First-principles data

formula	symmetry	case	method	⟨d(N–Si)⟩ (defect N, 3 neighbors, 64-site cell, 1 k-point) [Å]
diamond cubic elemental silicon	Fd-3m, no. 227	Te(Si)–N(Si), q = +1, C3v	RPBE at r2SCAN's lattice	1.851